SevenNet-0 (machine-learned potential) gives BaAl2TiO6 [P4/mmm] a C11 of 262.1 GPa, a C12 of 202.9 GPa, a C13 of 114.2 GPa, a C33 of 278.6 GPa and a C44 of -1110 GPa.

PET-OMat-S (machine-learned potential) gives MgSnZnSe3 [P3m1, trigonal] a C11 of 63.67 GPa, a C12 of 65.64 GPa, a C13 of 39.84 GPa, a C33 of 96.39 GPa and a C44 of 7.47 GPa.

PET-MAD-S 1.6 (machine-learned potential) predicts that Ag3Zn2F7 [I4/mmm, tetragonal] has a C11 of 127.1 GPa, a C12 of 57.18 GPa, a C13 of 68.77 GPa, a C33 of 120.3 GPa and a C44 of -16.92 GPa.

PET-OMat-S (machine-learned potential) gives Rb2KAu3Bi2 [R-3m, rhombohedral] a C11 of 20.15 GPa, a C12 of 5.96 GPa, a C13 of 11.73 GPa, a C33 of 36.03 GPa and a C44 of 6.45 GPa.

PET-MAD-S 1.6 (machine-learned potential) predicts that ordered Sn1.5Ge0.5C5 [R3m, rhombohedral] has a C11 of 188.1 GPa, a C12 of 162.6 GPa, a C13 of 99.19 GPa, a C33 of 362.7 GPa and a C44 of -139.8 GPa.

DFT (r2SCAN) gives InBr2I [P6_3/mmc, hexagonal] (keeping the TlBr2I lattice) a C11 of 8.46 GPa, a C12 of 7.06 GPa, a C13 of 11.50 GPa, a C33 of 23.22 GPa and a C44 of -1.23 GPa.

MACE-MPA-0 (machine-learned potential) predicts that LaY2O4I [P4/mmm, tetragonal] (keeping the LaBi2O4I lattice) has a C11 of 154.1 GPa, a C12 of 45.45 GPa, a C13 of 6.69 GPa, a C33 of 53.47 GPa and a C44 of -13.31 GPa.

WC gives BiAlO3 [R-3c, rhombohedral] a C11 of 296.9 GPa, a C12 of 176.6 GPa, a C13 of 95.15 GPa, a C33 of 371.6 GPa and a C44 of 59.03 GPa.